DFT results

Within r²SCAN molecular dynamics, the recoil ejection of HfCl from the surface of (-111) facet of monoclinic HfO<sub>2</sub>, bare before replacement of O by 2 Cl at 3.1 nm⁻² (Hf at z<sub>top</sub> − 2.33 Å (z<sub>top</sub> = highest atom), HfCl kicked as one unit along the outward normal with its shared ligands, bonded to the surface via 4 Hf-O, 1 Hf-Cl and 1 Cl-Hf, A = 1.31 nm², T = 0 K, 25.31 eV recoil, single trajectory, fragment = kicked atoms + ligands that went with them − any that came off) is found to have a Δz<sub>frag</sub> at t = 101.2 fs of 3.51 angstrom, a Δz<sub>frag</sub> at t = 127.43 fs of 4.03 angstrom, a Δz<sub>frag</sub> at t = 155.63 fs of 4.50 angstrom, a Δz<sub>frag</sub> at t = 195.96 fs of 5.03 angstrom, a Δz<sub>frag</sub> at t = 235.58 fs of 5.51 angstrom and a Δz<sub>frag</sub> at t = 284.21 fs of 6.01 angstrom.